Relaxed structures from a DFT study of Mg on Al's site next to N on O's site in Al2O3 (C2/m); at a 3-fold site of O

They can include metastable forms, forms that only their symmetry keeps from distorting, and reference structures, such as a clean host or a free molecule. Many lattices were held, and may come from another functional. Learned potentials proposed many of the starting structures, and made any amorphous part.

A supercell with the defect (39 Al, 1 Mg, 1 N and 59 O atoms, charge +1, net moment 1 μB), relaxed in r2SCAN:
100
Lattice="4.5511 -7.275 5.4425 -4.5511 -7.275 -5.4425 2.7066 0 -10.9108" pbc="T T T"
Al -1.221 -7.272 -14.752
O -0.806 -7.273 -13.059
Al -1.088 -8.729 -11.91
Al -1.064 -5.843 -11.901
O 0.719 -11.747 -11.252
O 0.743 -8.605 -11.348
O 0.773 -5.804 -11.285
O 0.767 -2.938 -11.281
O -1.248 -7.256 -10.556
Mg 0.598 -10.107 -10.007
Al 0.585 -7.281 -9.92
Al 0.599 -4.377 -9.926
O 2.456 -7.299 -9.629
O 2.454 -4.365 -9.634
O 2.42 -1.464 -9.603
O 2.357 -13.084 -9.549
O 2.466 -10.237 -9.521
Al 3.372 -5.829 -9.358
Al 3.382 -11.67 -9.279
Al 3.339 -8.773 -9.264
Al -2.513 -7.247 -9.291
Al 3.361 -2.904 -9.29
O 0.282 -5.813 -8.804
O 0.277 -2.941 -8.776
O 0.219 -8.633 -8.74
O 3.791 -5.839 -7.665
O 3.792 -11.668 -7.578
O 3.782 -8.756 -7.583
O -2.132 -7.235 -7.576
O 3.796 -2.914 -7.6
Al 0.655 -8.726 -7.073
Al 0.666 -5.843 -7.102
Al 0.684 -2.935 -7.064
O 1.635 -13.13 -6.759
Al 0.706 -11.674 -6.843
O 1.599 -10.202 -6.815
O 1.616 -7.285 -6.772
O 1.617 -4.399 -6.8
O 1.615 -1.475 -6.79
Al 3.469 -10.208 -6.459
Al 3.459 -7.296 -6.524
Al 3.471 -4.375 -6.503
Al -2.433 -8.665 -6.435
Al -2.446 -5.814 -6.432
O 5.297 -7.324 -5.864
O -0.603 -8.706 -5.783
O -0.593 -5.825 -5.807
O -0.613 -2.908 -5.805
O -0.631 -11.604 -5.71
O 3.304 -5.88 -5.232
O 3.302 -11.641 -5.103
O 3.304 -8.764 -5.104
O -2.612 -7.255 -5.072
O 3.234 -2.946 -5.137
Al 5.108 -5.939 -4.571
Al 5.137 -8.787 -4.49
Al -0.778 -4.363 -4.452
Al -0.756 -10.152 -4.385
Al -0.765 -7.259 -4.447
O 1.08 -13.067 -4.131
O 1.094 -10.169 -4.108
O 1.11 -7.24 -4.066
Al 2 -5.764 -4.093
O 1.052 -4.325 -4.135
O 1.077 -1.417 -4.127
Al 2.042 -11.625 -3.825
Al 2.05 -8.715 -3.823
Al 2.018 -2.87 -3.847
O 4.809 -7.35 -3.363
O -1.099 -11.632 -3.278
O -1.054 -8.695 -3.302
O -1.073 -5.813 -3.312
O -1.069 -2.918 -3.302
N 4.278 -4.876 -2.963
O 3.004 -5.33 -2.595
O 2.433 -11.639 -2.122
O 2.419 -8.725 -2.097
O 2.441 -2.831 -2.125
Al 5.24 -7.304 -1.657
Al -0.689 -11.643 -1.567
Al -0.645 -8.694 -1.606
Al -0.65 -5.808 -1.616
Al -0.638 -2.919 -1.606
O 0.36 -7.233 -1.363
O 0.362 -4.379 -1.383
O 0.264 -13.096 -1.311
O 0.255 -10.176 -1.293
O 0.28 -1.451 -1.332
Al 2.106 -10.224 -0.985
Al 2.14 -4.209 -0.931
Al 2.088 -7.439 -0.816
O 3.915 -7.241 -0.424
O 1.964 -5.821 0.24
O 1.954 -11.662 0.366
O 1.958 -8.775 0.419
O 1.958 -2.873 0.387
Al 3.813 -8.756 1.02
Al 3.795 -5.799 1.023
O 3.469 -7.269 2.102
Al 3.889 -7.278 3.812

A supercell with the defect (39 Al, 1 Mg, 1 N and 59 O atoms, charge +1, net moment 1 μB), relaxed in HSE06:
100
Lattice="4.5511 -7.275 5.4425 -4.5511 -7.275 -5.4425 2.7066 0 -10.9108" pbc="T T T"
Al -1.223 -7.272 -14.751
O -0.811 -7.274 -13.059
Al -1.09 -8.729 -11.91
Al -1.065 -5.844 -11.901
O 0.742 -8.603 -11.352
O 0.72 -11.748 -11.255
O 0.773 -5.804 -11.287
O 0.766 -2.938 -11.281
O -1.248 -7.256 -10.553
Mg 0.601 -10.105 -10.011
Al 0.585 -7.28 -9.92
Al 0.599 -4.377 -9.925
O 2.457 -7.3 -9.629
O 2.455 -4.366 -9.635
O 2.421 -1.465 -9.604
O 2.359 -13.084 -9.549
O 2.468 -10.239 -9.52
Al 3.37 -5.83 -9.358
Al 3.382 -11.671 -9.277
Al 3.337 -8.774 -9.261
Al -2.515 -7.247 -9.291
Al 3.357 -2.905 -9.287
O 0.286 -5.813 -8.804
O 0.281 -2.944 -8.775
O 0.224 -8.632 -8.74
O 3.788 -5.839 -7.667
O 3.788 -11.669 -7.576
O 3.777 -8.757 -7.58
O -2.136 -7.234 -7.576
O 3.792 -2.914 -7.598
Al 0.656 -8.727 -7.073
Al 0.668 -5.844 -7.103
Al 0.686 -2.936 -7.064
O 1.635 -13.131 -6.757
Al 0.705 -11.678 -6.845
O 1.595 -10.204 -6.815
O 1.616 -7.285 -6.77
O 1.617 -4.401 -6.799
O 1.613 -1.475 -6.789
Al 3.466 -10.21 -6.457
Al 3.459 -7.295 -6.525
Al 3.472 -4.376 -6.504
Al -2.434 -8.663 -6.436
Al -2.447 -5.814 -6.432
O 5.297 -7.324 -5.867
O -0.603 -8.706 -5.785
O -0.593 -5.826 -5.809
O -0.614 -2.907 -5.807
O -0.634 -11.605 -5.713
O 3.307 -5.88 -5.235
O 3.302 -11.64 -5.1
O 3.304 -8.765 -5.101
O -2.612 -7.254 -5.071
O 3.233 -2.946 -5.134
Al 5.111 -5.94 -4.572
Al 5.136 -8.789 -4.488
Al -0.777 -4.363 -4.452
Al -0.753 -10.151 -4.384
Al -0.763 -7.258 -4.448
O 1.08 -13.067 -4.131
O 1.095 -10.168 -4.109
O 1.114 -7.237 -4.065
Al 1.999 -5.762 -4.103
O 1.051 -4.325 -4.137
O 1.078 -1.418 -4.127
Al 2.04 -11.624 -3.825
Al 2.049 -8.714 -3.821
Al 2.017 -2.871 -3.845
O 4.814 -7.354 -3.365
O -1.093 -11.631 -3.28
O -1.047 -8.694 -3.303
O -1.069 -5.813 -3.313
O -1.065 -2.918 -3.302
N 4.274 -4.884 -2.962
O 3.018 -5.317 -2.615
O 2.429 -11.639 -2.121
O 2.412 -8.725 -2.095
O 2.435 -2.83 -2.122
Al 5.241 -7.304 -1.659
Al -0.687 -11.644 -1.568
Al -0.642 -8.692 -1.607
Al -0.649 -5.807 -1.615
Al -0.637 -2.918 -1.605
O 0.359 -7.232 -1.361
O 0.361 -4.378 -1.381
O 0.264 -13.096 -1.311
O 0.253 -10.175 -1.291
O 0.278 -1.45 -1.331
Al 2.105 -10.225 -0.986
Al 2.136 -4.202 -0.923
Al 2.086 -7.443 -0.81
O 3.913 -7.241 -0.428
O 1.963 -5.821 0.241
O 1.956 -11.662 0.368
O 1.958 -8.775 0.424
O 1.958 -2.872 0.392
Al 3.815 -8.757 1.021
Al 3.796 -5.799 1.023
O 3.474 -7.268 2.1
Al 3.89 -7.277 3.811

A supercell with the defect (39 Al, 1 Mg, 1 N and 59 O atoms, charge +1, net moment 1 μB), relaxed in PBEsol:
100
Lattice="4.5511 -7.275 5.4425 -4.5511 -7.275 -5.4425 2.7066 0 -10.9108" pbc="T T T"
Al -1.218 -7.272 -14.749
O -0.785 -7.276 -13.057
Al -1.083 -8.731 -11.907
Al -1.057 -5.844 -11.901
O 0.745 -8.61 -11.334
O 0.775 -5.806 -11.275
O 0.769 -2.939 -11.274
O 0.719 -11.748 -11.242
O -1.248 -7.259 -10.563
Mg 0.589 -10.121 -9.987
Al 0.584 -7.283 -9.92
Al 0.597 -4.377 -9.925
O 2.452 -7.299 -9.625
O 2.451 -4.366 -9.631
O 2.416 -1.465 -9.599
O 2.353 -13.084 -9.541
O 2.461 -10.24 -9.517
Al 3.38 -5.83 -9.357
Al 3.388 -11.672 -9.277
Al 3.343 -8.775 -9.263
Al -2.504 -7.245 -9.287
Al 3.365 -2.905 -9.285
O 0.26 -5.814 -8.807
O 0.257 -2.941 -8.778
O 0.192 -8.634 -8.74
O 3.811 -5.84 -7.662
O 3.816 -11.669 -7.576
O 3.808 -8.757 -7.584
O -2.113 -7.234 -7.571
O 3.817 -2.916 -7.595
Al 0.648 -8.727 -7.073
Al 0.659 -5.846 -7.105
Al 0.68 -2.937 -7.066
Al 0.711 -11.674 -6.851
O 1.646 -13.132 -6.759
O 1.609 -10.198 -6.821
O 1.62 -7.286 -6.773
O 1.62 -4.403 -6.802
O 1.621 -1.477 -6.792
Al 3.473 -10.209 -6.462
Al 3.463 -7.299 -6.524
Al 3.475 -4.378 -6.502
Al -2.433 -8.666 -6.432
Al -2.444 -5.813 -6.432
O 5.298 -7.326 -5.854
O -0.602 -8.708 -5.773
O -0.59 -5.824 -5.797
O -0.611 -2.905 -5.8
O -0.629 -11.604 -5.711
O 3.303 -5.88 -5.235
O 3.302 -11.641 -5.113
O 3.303 -8.763 -5.115
O -2.614 -7.253 -5.077
O 3.231 -2.951 -5.143
Al 5.104 -5.933 -4.559
Al 5.136 -8.786 -4.492
Al -0.784 -4.36 -4.453
Al -0.757 -10.151 -4.385
Al -0.771 -7.26 -4.444
O 1.079 -13.067 -4.129
O 1.092 -10.169 -4.108
O 1.099 -7.245 -4.06
Al 1.986 -5.765 -4.105
O 1.043 -4.318 -4.129
O 1.074 -1.413 -4.125
Al 2.049 -11.624 -3.825
Al 2.056 -8.715 -3.824
Al 2.022 -2.867 -3.843
O 4.786 -7.354 -3.362
O -1.117 -11.632 -3.283
O -1.075 -8.696 -3.301
O -1.094 -5.811 -3.315
O -1.089 -2.916 -3.305
N 4.277 -4.881 -2.965
O 3.009 -5.315 -2.605
O 2.456 -11.639 -2.12
O 2.436 -8.722 -2.098
O 2.458 -2.83 -2.123
Al 5.241 -7.303 -1.659
Al -0.696 -11.642 -1.568
Al -0.65 -8.695 -1.605
Al -0.657 -5.807 -1.617
Al -0.642 -2.918 -1.609
O 0.36 -7.232 -1.369
O 0.364 -4.378 -1.389
O 0.267 -13.095 -1.314
O 0.26 -10.176 -1.298
O 0.283 -1.449 -1.335
Al 2.107 -10.221 -0.987
Al 2.142 -4.212 -0.933
Al 2.089 -7.432 -0.824
O 3.918 -7.235 -0.42
O 1.963 -5.817 0.228
O 1.952 -11.66 0.357
O 1.956 -8.776 0.41
O 1.956 -2.869 0.38
Al 3.811 -8.753 1.017
Al 3.796 -5.799 1.02
O 3.449 -7.267 2.097
Al 3.882 -7.275 3.809

A supercell with the defect (39 Al, 1 Mg, 1 N and 59 O atoms, charge +1, net moment 1 μB), relaxed in RPBE:
100
Lattice="4.5511 -7.275 5.4425 -4.5511 -7.275 -5.4425 2.7066 0 -10.9108" pbc="T T T"
Al -1.218 -7.273 -14.749
O -0.769 -7.277 -13.062
Al -1.078 -8.732 -11.91
Al -1.053 -5.845 -11.907
O 0.75 -8.615 -11.329
O 0.78 -5.808 -11.274
O 0.773 -2.94 -11.273
O 0.724 -11.747 -11.237
O -1.254 -7.261 -10.566
Mg 0.583 -10.127 -9.977
Al 0.579 -7.287 -9.914
Al 0.593 -4.378 -9.921
O 2.449 -7.299 -9.619
O 2.449 -4.368 -9.625
O 2.414 -1.467 -9.594
O 2.351 -13.085 -9.537
O 2.456 -10.241 -9.513
Al 3.381 -5.831 -9.357
Al 3.388 -11.672 -9.278
Al 3.341 -8.776 -9.265
Al -2.503 -7.245 -9.286
Al 3.366 -2.906 -9.284
O 0.242 -5.815 -8.802
O 0.24 -2.942 -8.775
O 0.174 -8.639 -8.735
O 3.826 -5.84 -7.666
O 3.83 -11.67 -7.583
O 3.823 -8.758 -7.591
O -2.099 -7.233 -7.575
O 3.833 -2.917 -7.598
Al 0.646 -8.728 -7.074
Al 0.658 -5.846 -7.105
Al 0.679 -2.937 -7.068
Al 0.711 -11.673 -6.852
O 1.646 -13.132 -6.769
O 1.61 -10.198 -6.831
O 1.621 -7.288 -6.781
O 1.622 -4.402 -6.81
O 1.624 -1.478 -6.798
Al 3.477 -10.209 -6.468
Al 3.466 -7.3 -6.53
Al 3.477 -4.378 -6.505
Al -2.428 -8.665 -6.435
Al -2.441 -5.811 -6.436
O 5.304 -7.327 -5.855
O -0.596 -8.707 -5.77
O -0.585 -5.824 -5.795
O -0.606 -2.903 -5.799
O -0.623 -11.602 -5.708
O 3.297 -5.882 -5.235
O 3.296 -11.641 -5.117
O 3.297 -8.763 -5.12
O -2.619 -7.252 -5.078
O 3.227 -2.953 -5.142
Al 5.102 -5.935 -4.56
Al 5.132 -8.787 -4.489
Al -0.761 -10.15 -4.379
Al -0.774 -7.259 -4.439
Al -0.787 -4.36 -4.448
O 1.077 -13.066 -4.124
O 1.09 -10.167 -4.103
O 1.099 -7.244 -4.054
Al 1.988 -5.765 -4.096
O 1.043 -4.319 -4.123
O 1.072 -1.412 -4.121
Al 2.049 -11.623 -3.825
Al 2.058 -8.714 -3.825
Al 2.021 -2.865 -3.843
O 4.773 -7.354 -3.359
O -1.131 -11.631 -3.278
O -1.09 -8.695 -3.295
O -1.108 -5.81 -3.309
O -1.103 -2.914 -3.301
N 4.275 -4.866 -2.97
O 3.005 -5.336 -2.587
O 2.471 -11.637 -2.125
O 2.454 -8.719 -2.104
O 2.473 -2.83 -2.127
Al 5.24 -7.305 -1.66
Al -0.697 -11.64 -1.568
Al -0.649 -8.694 -1.603
Al -0.656 -5.806 -1.617
Al -0.642 -2.917 -1.609
O 0.364 -7.231 -1.374
O 0.366 -4.377 -1.393
O 0.269 -13.093 -1.32
O 0.263 -10.176 -1.302
O 0.286 -1.449 -1.34
Al 2.112 -10.219 -0.993
Al 2.145 -4.212 -0.936
Al 2.094 -7.429 -0.83
O 3.923 -7.233 -0.419
O 1.959 -5.815 0.227
O 1.948 -11.659 0.355
O 1.951 -8.774 0.407
O 1.951 -2.869 0.38
Al 3.807 -8.752 1.021
Al 3.793 -5.798 1.024
O 3.435 -7.266 2.101
Al 3.884 -7.275 3.808
